DFT results

BEEF-vdW run on YPd4Al8 [I4/mmm] finished: cell volume per atom = 16.5 Å3/atom
DFT-r2SCAN run on Li2Pd [P6/mmm], (10-10) surface finished: electron work function = 2.85 eV
r²SCAN+rVV10 run on Sr2Bi [No. 139], (112) slab finished: surface energy γ = 0.62 J/m²
DFT-r2SCAN run on ScV2Ga4 [No. 139] finished: ρ = 6.45 g/cm³, energy relative to competing phases = -66 meV/atom, energy of cohesion = 4.04 eV per atom, N(EF) = 0.42 per eV per atom
QSGW with the vertex run on SrCaSn [No. 62] finished: QP energy gap at the vertex-corrected QSGW level = 0.82 eV, minimum vertical gap Eg,dir at the vertex-corrected QSGW level = 0.82 eV
r²SCAN+U+rVV10 run on CuTiF6 [No. 2] finished: cell volume per atom = 12.0 Å3/atom
r²SCAN+rVV10 run on AlSbO3 [No. 148], (0001) slab finished: surface energy γ = 0.13 J/m²
DFT-r2SCAN run on HfGe2 [Cmcm] finished: modulus of rigidity = 74 GPa, Young's modulus (Y) = 185 GPa
DFT-r2SCAN run on NbPt6Ga [No. 225] finished: modulus of rigidity = 97 GPa, Young's modulus (Y) = 259 GPa
DFT-r2SCAN run on Y4ZnSe3 [No. 139] finished: modulus of rigidity = 44 GPa, Young's modulus (Y) = 111 GPa
DFT-r2SCAN run on Fe6Si2B [No. 189] finished: total magnetic moment per atom = 1.48 μB per atom
DFT-r2SCAN run on enargite-type Cu3PS4 finished: ΔEf = -0.37 eV per atom
r²SCAN+rVV10 run on ThAsTe [P4/nmm] finished: cell volume per atom = 27.3 Å3/atom
DFT-r2SCAN run on Fe5Ir [P-62m] finished: cell volume per atom = 12.7 Å3/atom
DFT-r2SCAN run on Ti3TaC4 [No. 221] finished: total magnetic moment per atom = 0.00 μB per atom
DFT-r2SCAN run on DyMn6GaGe5 [No. 187] finished: cell volume per atom = 15.3 Å3/atom
DFT-r2SCAN run on Zr2SnC MAX phase [No. 194] finished: ρ = 7.19 g/cm³, energy relative to competing phases = -18 meV/atom, N(EF) = 0.39 per eV per atom; vs observed: density 7.16 g/cm³
DFT-r2SCAN run on RbCaPS4 [No. 11] finished: ρ = 2.57 g/cm³, energy relative to competing phases = -48 meV/atom, energy of cohesion = 3.91 eV per atom
DFT-r2SCAN run on alpha-Nb2C [No. 62], (011) slab finished: surface energy γ = 2.73 J/m²
r²SCAN, Reuss's bound at 300 K run on Heusler Co2FeSi finished: Reuss bulk modulus KR at 300 K (r2SCAN) = 217.6 GPa
PBEsol+DMFT at 600 K with a fixed double counting, paramagnetic run on MoSi2-type FeAl2 [I4/mmm] finished: DMFT bandgap Eg in the PM phase = 0.0 eV, largest equal-time local moment ⟨m_z²⟩^(1/2) from dynamical mean-field theory (DMFT) = 1.61 Bohr magnetons, largest dynamically screened local magnetic moment along a single axis in the paramagnetic phase (DMFT) = 0.11 Bohr magnetons
r²SCAN+rVV10 run on AgGa(SeO4)2 [No. 12] finished: theoretical direct gap Eg^dir = 1.80 eV
AMSET (on r²SCAN's bands) run on Bi2ZnO5 [Pbca] finished: electron mobility μn in the solar cell = 68.4 cm2/V·s, hole mobility μp in the solar cell = 1.5 cm2/V·s
DFT-r2SCAN run on PbZrO4 [No. 88], (001) slab finished: surface energy γ = 1.00 J/m²